compound & system & theory & remark & result \\
\hline
polar orthorhombic (Pca21) Hf0.5Zr0.5O2 with La on 6.25% of the cation sites and compensating vacancies on 1.56% of the O sites & (001) film at +3% biaxial strain, one quasi-random Hf15Zr15La2O63 cell, single domain, axis 1 the long one and 3 along the polarization as counted from fluorite & PBEsol & not checked against measurements & C11 86 GPa; C22 291 GPa; C33 295 GPa; C23 84 GPa; C13 26 GPa; C12 2 GPa \\
polar orthorhombic (Pca21) Hf0.5Zr0.5O2 with Ga on 9.38% of the cation sites and V on 9.38% of the cation sites & stress-free, one quasi-random Hf13Zr13Ga3V3O64 cell, single domain, axis 1 the long one and 3 along the polarization as counted from fluorite & LDA & not checked against measurements & C11 310 GPa; C22 361 GPa; C33 356 GPa; C23 127 GPa; C13 104 GPa; C12 138 GPa \\
polar orthorhombic ZrO2 (space group Pca2_1) with 3.12% of the cations replaced by Ba and 6.25% by Ta & σ = 0, Zr29Ta2BaO64 SQS (one configuration), monodomain, direction 1 = longest axis, direction 3 = +P defined from the fluorite structure & r2SCAN & not checked against measurements & C11 314 GPa; C22 363 GPa; C33 347 GPa; C23 121 GPa; C13 90 GPa; C12 123 GPa \\
Nd-substituted polar orthorhombic ZrO2 with Nd on 6.25% of cation sites and 1.56% of the O sites vacant to compensate it & σ = 0, Zr30Nd2O63 SQS (one configuration), monodomain, direction 1 = longest axis, direction 3 = +P defined from the fluorite structure & LDA & not checked against measurements & C11 373 GPa; C22 369 GPa; C33 355 GPa; C23 127 GPa; C13 126 GPa; C12 156 GPa \\
Y-substituted polar orthorhombic HfO2 with Y on 6.25% of cation sites and 1.56% of the O sites vacant to compensate it & ε_biax = +3%, (001) film, one Hf30Y2O63 SQS, monodomain, axes: 1 long, 3 along P (P = 0 in fluorite) & PBEsol & not checked against measurements & C11 119 GPa; C22 320 GPa; C33 314 GPa; C23 89 GPa; C13 31 GPa; C12 16 GPa \\
Ba-substituted polar orthorhombic ZrO2 with Ba on 6.25% of cation sites and 3.12% of the O sites vacant to compensate it & ε_biax = +2%, (111) film, one Zr30Ba2O62 SQS, monodomain, axes: 1 long, 3 along P (P = 0 in fluorite) & r2SCAN+rVV10 & not checked against measurements; the polar phase is strongly distorted & C11 254 GPa; C22 310 GPa; C33 332 GPa; C23 89 GPa; C13 71 GPa; C12 79 GPa \\
polar orthorhombic (Pca21) Hf0.5Zr0.5O2 with Al on 6.25% of the cation sites and compensating vacancies on 1.56% of the O sites & (111) film at 0% biaxial strain, one quasi-random Hf15Zr15Al2O63 cell, single domain, axis 1 the long one and 3 along the polarization as counted from fluorite & r2SCAN+rVV10 & not checked against measurements & C11 327 GPa; C22 392 GPa; C33 397 GPa; C23 132 GPa; C13 99 GPa; C12 128 GPa \\
cation-deficient wurtzite Al0.75Sc0.25N with 6.25% of cation sites vacant to compensate Zr on 18.8% of cation sites & no applied stress, one SQS realization with cell contents Al24Sc12Zr9N48, uniformly poled (one domain) & r2SCAN+rVV10 & not checked against measurements & C11 266 GPa; C12 164 GPa; C13 131 GPa; C33 171 GPa; C44 115 GPa \\